{"formula": "HI adsorbate on the (101) surface of α-cristobalite SiO2 bearing 2.4 Me3SiO– and 2.4 OH groups per nm²", "case": "coverage 0.61 per nm², intact", "xc": "HSE06-D3//r2SCAN+rVV10", "remark": "not checked against measurements; one of several forms of this termination", "adsorption energy (negative if bound) [eV]": -0.46}
{"formula": "SiMe3(OEt) adsorbed on Si(100)-(2×1), with one OH and one H on each dimer, and every OH on the same side of the row", "case": "coverage 0.85 per nm², intact", "xc": "RPBE-D3//r2SCAN+rVV10", "remark": "not checked against measurements", "adsorption energy (negative if bound) [eV]": -0.68}